DFT results

We ran r²SCAN with spin-orbit coupling, ΔSCF on Rb2ZrO3 (#63) (ion: Bi3+) and found that its Stokes shift of the Bi³⁺ emission is 1.34 eV.